1. CrMo₇N₈ (space group Cm, no. 8): PBE shortest center-to-vertex distance in the Cr coordination polyhedron 2.044 Å, longest Cr–neighbour distance in the first coordination sphere 2.218 Å
2. ReCrO₆ (space group P4/mmm, no. 123), P = 5 GPa: PBE (remark: doubtful) shortest center-to-vertex distance in the Cr coordination polyhedron 1.840 Å, longest Cr–neighbour distance in the first coordination sphere 1.842 Å
3. Cr₂F₅ (space group C2/c, no. 15): PBE shortest center-to-vertex distance in the Cr coordination polyhedron 1.922 Å, longest Cr–neighbour distance in the first coordination sphere 1.988 Å
4. TiCrCN (space group Cm, no. 8): PBEsol shortest center-to-vertex distance in the Cr coordination polyhedron 2.022 Å, longest Cr–neighbour distance in the first coordination sphere 2.101 Å
5. CrPS4 (space group C2/m): rev-vdW-DF2 shortest center-to-vertex distance in the Cr coordination polyhedron 2.378 Å, longest Cr–neighbour distance in the first coordination sphere 2.435 Å
6. Na2InCrO4 (space group C2/m): PBE shortest center-to-vertex distance in the Cr coordination polyhedron 2.064 Å, longest Cr–neighbour distance in the first coordination sphere 2.071 Å
7. HfTi₂CrN₄ (space group P2/m, no. 10): LDA shortest center-to-vertex distance in the Cr coordination polyhedron 2.099 Å, longest Cr–neighbour distance in the first coordination sphere 2.107 Å
8. V₂MnCrO₈ (space group C2/m, no. 12): LDA shortest center-to-vertex distance in the Cr coordination polyhedron 1.886 Å, longest Cr–neighbour distance in the first coordination sphere 1.945 Å
9. CuCrO2 (space group C2/m): PBEsol shortest center-to-vertex distance in the Cr coordination polyhedron 1.971 Å, longest Cr–neighbour distance in the first coordination sphere 1.973 Å